Formula  Space group  Case  Theory  Computed bandgap energy [eV]
(110) orthorhombic YLuS₃ surface  Cmcm  10.7 Å film  HSE06  1.7
(110) full-Heusler HfPd₂Sn surface  -  9.2 Å film  HSE06  0.0
BaCaPt  P4/nmm  (100) surface, 11.8 Å film  HSE06  0.0
(112̄0) rhombohedral BaPdNiZn surface  R3m  8.6 Å film  r2SCAN+rVV10  0.0